Simulation summary

Task: estimate the r2SCAN+rVV10 result for a single Mo adatom on Ir(111) under 1.5% of biaxial tension.
Answer: nearest-neighbour distance to Ir at the preferred adsorption site 2.35 angstrom, perpendicular height over the clean surface's highest atom, in the most favorable site 1.66 angstrom, Bader charge at the most stable site 0.84 e, Hirshfeld spin moment (absolute value) of the adsorbed atom at its global-minimum adsorption site 0.00 Bohr magnetons and hcp-hollow energy minus fcc-hollow energy -0.239 eV